At the HSE06 ΔSCF on r²SCAN+rVV10 geometries level, a surface O atom (bonded to H and Hf, and to Ti of the adsorbate; 0.1 Å above the adsorbate-free surface's top heavy atom) beside intact adsorbed TiF4 on hydroxyl-covered monoclinic HfO2(-111) with OH densities of 2.3 nm⁻² (terminal) and 2.3 nm⁻² (bridging) (adsorbate coverage of 0.76 per nm²) (remark: its lab check passed, but had no case like this) shows a BE(O 1s) relative to E_vac of the surface prior to adsorption (single-line experimental calibration) of 537.17 eV and an E_B(O 1s) − E_B(substrate O 1s) of 1.98 eV. According to optB86b-vdW, a 3-layer stack of α-In2Se3-type In2S3 (fourfold side down) in AbBcA BcCaB CaAbC stacking (stacking order: bottom → top, anions: uppercase) (remark: not checked against measurements; rough, as the gap is nearly or fully closed) has a distance between neighboring atomic planes at the interface of layers 1 and 2 from the bottom of 2.866 Å and a distance between neighboring atomic planes at the interface of layers 2 and 3 from the bottom of 2.864 Å. At the G0W0@r²SCAN + r²SCAN relaxation energies level, a Sn substitutional on C in silicon carbodiimide nitride (Aea2) (remark: the host's gap may be too narrow; not converged with the cell's size; not checked against measurements) shows a trap level E_t − E_v (0/−) of 3.26 eV and a trap level E_t − E_v (−/2−) of 4.09 eV. According to LC-ωPBE-D3(BJ)/SMD//B3LYP-D4, aqueous-phase Ge–O bond scission by HF + H3O⁺ in the GeO2 model cluster GeF3-OGe(OH)3 (associative route in 1 M pre-associated etchant with 3 extra explicit solvent waters) (remark: this method missed its lab check) has a G(reactant complex) − G(separated reactants) at 25 °C of 29.3 kJ mol⁻¹. At the one-shot HSE06 on r²SCAN+rVV10 orbitals and geometries level, the 2-cation-layer free-standing (100) slab of α-PbO2-structured GeO2 (Pbcn) (indices based on a 4.3 × 5.3 × 4.8 Å unit cell, bare surfaces) (remark: not checked against measurements; the film left that phase as it relaxed, and what it became depends on the search; the k-mesh can miss a band edge) shows an ionisation potential averaged over the two faces of 9.36 eV, a mean electron affinity of the two faces of 5.40 eV and a computed electronic band gap (counting any surface states) of 3.96 eV. According to r²SCAN+rVV10, a 4-atom Ti cluster on α-cristobalite SiO2(101) with 2.4 OSiMe3 and 2.4 OH per nm² (remark: this method missed its lab check; reactions weren't searched for, so a lower one may exist) has an energy of the surface-bond-breaking configuration relative to the lowest-energy intact configuration of -5.97 eV. At the DFT (LDA) level, tetragonal (P42/nmc) HfO2 with Sc on 12.5% of the cation sites and compensating vacancies on 3.12% of the O sites (clamped to the polar phase's (001) plane at +2% biaxial strain, in its own lowest orientation, one quasi-random Hf28Sc4O62 cell) (remark: the same calculation in r2SCAN+rVV10 missed its lab check; the tetragonal cell is distorted, and is tetragonal only on average) shows an energy above the polar Pca2_1 film of 16.9 meV per formula unit. At the HSE06 (partly with r²SCAN force constants) + T-matrix and Boltzmann transport level, substitutional S in elemental silicon (charge state 0, 1×10²⁰ defects per cm³) (remark: the same calculation in r2SCAN missed its lab check; rough, as its electronic state depends on the k-points; the force constants are rough) shows an average phonon-defect scattering rate at 1 THz of 1.3 ns⁻¹, an average phonon-defect scattering rate at 1.5 THz of 9.7 ns⁻¹, an average phonon-defect scattering rate at 2 THz of 60 ns⁻¹, an average phonon-defect scattering rate at 3 THz of 260 ns⁻¹, an average phonon-defect scattering rate at 4 THz of 130 ns⁻¹ and an average phonon-defect scattering rate at 6 THz of 130 ns⁻¹. At the PBEsol on r²SCAN geometries level, an isolated Ir atom dissolved in compacted a-SiO2 (in charge state +3, E_F = (E_VBM + E_CBM)/2, averaged over the most favourable site per cell) (remark: not checked against measurements; the glass is a bond-switching model) shows a solution energy referenced to bulk Ir of 10.05 eV and a solution energy relative to an isolated Ir atom of 1.68 eV. According to PBE0-D3(BJ) on r²SCAN+rVV10 geometries, one Xe atom in vitreous TiSi2O6 (min.-energy site, 1 cell, d(center–nearest atom) = 3.06 Å in pristine glass, min. contact d(Xe···O) = 3.22 Å) (remark: not checked against measurements; a learned potential made the glass) has an E_sol (vs. free gas, < 0 if bound) of -0.29 eV. At the hybrid DFT (HSE06) level, the complex formed by a C substitutional on B and a B vacancy defect in hexagonal boron nitride (defect charge -2, point-group symmetry C1, measured lattice constants) shows a length of the shortest C–N bond at the defect center of 1.274 Å. At the DFT (r2SCAN) level, Nb on Ni's site in NiSi (Pnma) (remark: not checked against measurements) shows a solution energy of Nb relative to bulk Nb and bulk Ni of 1.93 eV. At the optB88-vdW//rev-vdW-DF2 level, the Al(CH3CH(CH2)CH3)3I adsorbate on the Al-terminated ZrAl3(110) surface (D0₂₃ structure) (remark: the same calculation in rev-vdW-DF2 missed its lab check; an adsorbate has partly split) shows a ΔE_form (ref. Al(s), CH4(g), HI(g), H2(g)) of 4.37 eV. At the hybrid DFT (HSE06) level, a Ge atom (bonded to 1 H at 1.51 Å, 1 O at 1.78 Å and 2 Ge at 2.41 to 2.42 Å; bonded to the added H; 1.0 Å into the Ge from the interface) at interstitial H (charge -1; 0.1 Å into the amorphous GeO2 from the interface) in a stack of GeO2 on Ge(001) (remark: one small model of the interface; includes a wider rearrangement of the stack; atoms move off their sites) shows a q_Ge (IAO, ground state) of 0.58 e. According to r²SCAN-D4/SMD//B3LYP-D4, HF + H3PO4 attack on the B-O bond of the borosilicate glass cluster B(OH)F-OSi(OH)3, aqueous phase (associative route in 1 M pre-associated etchant with 3 extra explicit solvent waters) (remark: this method missed its lab check; the change with temperature is unreliable; rough, as its top isn't a saddle) has a log10 of the Eyring rate constant per bond (s⁻¹) at 80 °C and 1 M preassociated etchant of 5.6 and a log10 of the Eyring rate constant per bond (s⁻¹) at 160 °C and 1 M preassociated etchant of 6.4. According to rev-vdW-DF2, Pt(PF3)4(ads) on Pt(111) has a Pt–P bond length in the adsorbate of 2.25 Å and a maximum F–P bond distance in the adsorbate of 1.58 Å. According to binary-encounter-Bethe (BEB) theory on G0W0 levels//ωB97X-D3(BJ), gaseous V(SH) (name: (sulfanyl)vanadium) (remark: not checked against measurements) has a maximum total electron ionization cross section σ_max of 9.93 Å² and an electron energy at the peak of the ionisation cross section of 62 eV. According to PBEsol ΔSCF on HSE06 geometries, a Si atom (bonded to 1 F at 1.62 Å and 3 Si at 2.34 to 2.46 Å; bonded to the added F; 1.2 Å into the Si from the interface) at an O vacancy with added 2 F (charge 0; 1.5 Å into the amorphous Si4O5N2 from the interface) in a stack of Si(001)–Si4O5N2 interface (remark: atoms' shifts narrowly missed their lab check; one small model of the interface; the frozen core made Si's shifts 12% too large in test molecules) has a Si 2p core-level shift relative to the same atom in the defect-free structure of 0.13 eV, an initial-state component of the Si 2p CLS vs. the same atom in the defect-free cell of 0.11 eV and a contribution of final-state screening to the silicon 2p XPS shift compared with the same atom without the defect of 0.02 eV. According to HSE06 (relaxed in HSE06), an O vacancy in amorphous In-Ga-Sn-Zn oxide (In:Ga:Sn:Zn = 2:1:1:2) (site-averaged value) (remark: a learned potential made the glass; not checked against measurements) has a lowest single-hop vacancy migration barrier, charge +2 of 0.58 eV. According to DFT (r2SCAN), a Mn substitutional on B in hafnium diboride (P6/mmm) (Δμ_i ≤ 0 and vacancy E_f ≥ 0 as the only bounds on the rich limits, no limits from other compounds) (remark: not checked against measurements; may not be converged with the cell's size) has a heat of solution of bulk manganese at the Hf-rich limit of 3.52 eV and a heat of solution of bulk manganese at the B-rich limit of 5.13 eV. According to RPBE//r²SCAN+rVV10, initially bare GaAs(110), after adsorbing 4.4 Br per nm² (1.35 nm² cell) (remark: a rebuilt layer, which a real surface needn't reach; r2SCAN+rVV10 missed its lab check on level shifts) has a surface-modification-induced change in vacuum level relative to the electrostatic potential at the slab center of 0.78 eV. According to RPBE on r²SCAN geometries, Sn dissolved in Nb4N3 (I4/mmm) (Δμ_i ≤ 0 and vacancy E_f ≥ 0 as the only bounds on the rich limits, no limits from other compounds) (remark: the same calculation in r2SCAN missed its lab check; this route is in doubt) has a Nb-rich equilibrium activation enthalpy of diffusion via V_Nb, with its most stable site as the zero of energy of 4.20 eV and a N-rich equilibrium activation enthalpy of diffusion via V_Nb, with its most stable site as the zero of energy of 2.83 eV. According to rev-vdW-DF2, CH3N(CH3)CHC(CH3)O(ads) → N(CH3)2(ads) + CH3C(CH)O(ads) on η2-phase CuAl(001), Al/Cu-terminated, Miller indices referred to axes b < c < a (remark: not checked against measurements) has a surface reaction energy ΔE, each adsorbate in its own cell of -0.69 eV. According to HSE06 ΔSCF, an O atom (bonded to 1 H at 0.97 Å and 2 In at 2.09 to 2.13 Å; bonded to the added H; 0.9 Å into the amorphous InGaZnO4 from the interface) at a Ga vacancy with added 2 H (charge +1; 2.1 Å into the amorphous InGaZnO4 from the interface) in a stack of a-SiO2-coated a-InGaZnO4 (remark: atoms' shifts narrowly missed their lab check; one small model of the interface; includes a wider rearrangement of the stack; an unsure alignment; atoms move off their sites) has an O 1s XPS peak shift toward higher binding energy from the average position inside the amorphous InGaZnO4 before the defect is introduced of 1.45 eV. At the r²SCAN+rVV10//rev-vdW-DF2 level, TiF4 on Al-terminated Al3Ti(110) with a preadsorbed C2H5 density of 5.7 × 10¹⁴ cm⁻² (in-plane cell area 1.4 nm²) (remark: the same calculation in rev-vdW-DF2 missed its lab check on clean surfaces; the surface itself rearranges; the layer rearranges into a higher form than its reference, and a lower one may exist; an adsorbed state may be short-lived) shows an adsorption energy, with more negative values meaning stronger binding of -1.13 eV and a change in adsorption energy relative to the clean surface (positive = weaker binding) of 1.56 eV. According to rev-vdW-DF2, adsorbed SiH3SiH2SiH2 on Si-terminated TaSi2(10-12) carrying 7.9 pre-adsorbed Br per nm² (in-plane cell area 1.53 nm²) (remark: the surface itself rearranges; the layer rearranges into a higher form than its reference, and a lower one may exist; the layer has a lower arrangement that the search missed; may include a further rebuilding of the surface) has a nearest-neighbour distance from adsorbate Si to surface Si of 2.30 Å, a minimum adsorbate–surface Si–Ta distance of 2.92 Å, a minimum adsorbate–surface H–Ta distance of 2.00 Å, a maximum Si–H bond distance in the adsorbate of 1.61 Å and a d(Si–Si) in the adsorbate of 2.35 Å. At the DFT-PBEsol level, randomly distributed Al vacancies in YAl (Cmcm) (12% of Al sites, equivalent to 6.2 per 100 total lattice sites) (remark: even the perfect host changes shape in PBEsol, so it may not keep this structure; many defects may have changed form on relaxing; a cell changed shape, which a film might not allow; not fully relaxed) shows a shortest Al–Al distance of 2.55 Å, a smallest separation between any aluminum atom and its nearest yttrium neighbour of 2.91 Å and a shortest Y–Y distance of 3.34 Å. At the PW6B95-D3(BJ)//ωB97X-D3(BJ) level, the protolytic elimination of HCl from Sn(CH3O)3Cl + CH3OH to form Sn(CH3O)4 in the gas phase (remark: the same calculation in ωB97M-V missed its lab check on activation energies; the saddle lies below the separated products) shows a H(TS) − H(separated reactants) at 298 K on the singlet (S = 0) surface of 41.9 kJ mol⁻¹. According to hybrid DFT (HSE06), the complex formed by a Fe substitutional on Ga and a Si substitutional on Ga in β-gallium sesquioxide (C2/m) (charge +1, spin 5/2, on the Ga site with 4 O at a mean 1.84 Å and the Ga site with 6 O at a mean 2.00 Å, about Cs symmetry, nucleus: Fe with 6 O at 1.95 to 2.12 Å, part of the defect and with the most spin) has a Voronoi atomic spin population ρ of 4.315 electrons, a s-projected spin magnetization within the atom's PAW sphere of 0.013 electrons, a p-projected spin magnetization within the atom's PAW sphere of 0.022 electrons and an integrated d spin density inside the atomic PAW sphere of 4.242 electrons. At the rev-vdW-DF2 level, the surface step chd* → cyclo[CH2CHCHCHCHCH]* + H* on the Ru(0001) surface carrying 2.0 preadsorbed CH2CHCHCH2 per nm² (1.02 nm² cell, chd: 1,3-cyclohexadiene) (remark: the barrier may be too high, as the path starts above the reactants' lowest state) shows a C-H bond length in the transition state (breaking bond) of 1.38 Å, an abs(ν_imag) at the TS, rigid slab of 501 cm^-1, a net Bader charge of the adsorbate at the transition state of -0.51 e and a zero-point energy correction to the forward activation energy of -0.13 eV. According to r²SCAN+rVV10//rev-vdW-DF2, the reaction SiHCl3* → SiCl3* + H* on Si-terminated tetragonal MoSi2(112) precovered with 16.9 F per nm² (1.24 nm² cell) (remark: the same calculation in rev-vdW-DF2 missed its lab check on clean surfaces' barriers; the layer has a lower arrangement that the search missed; the surface itself rearranges; the layer rearranges into a higher form than its reference, and a lower one may exist; may include a further rebuilding of the surface; further bonds break past the saddle) has a TS energy vs. gas-phase reactant of 3.29 eV and a change in transition-state energy from the clean surface, with both energies relative to the gas of 3.11 eV. At the DFT-PBEsol level, the band of the C-H stretch of CH3 bonded to Mo and Si (the highest in wavenumber of 3 such; 2 modes per cell) at the reacting site after the step SiHMe3 → SiMe3* + H* on clean Mo(110) (in-plane cell area of 1.1 nm²) (remark: the product may have lower forms) shows a mean internuclear distance r of the bonds taking part in the stretch of 1.103 Å.